Computed values

formula; case; method; remark; ¹⁷O NMR quadrupolar coupling parameter C_Q [MHz]; asymmetry ηQ of the quadrupole coupling tensor
amorphous InGaZnO4 of low density (5.24 g/cm³); O atom (bonded to 3 In and 1 Zn at 2.04 to 2.16 Å), defect-free, quenched sample 4; DFT (r2SCAN); "such values missed their lab check; a learned potential made the glass"; -0.83; 0.05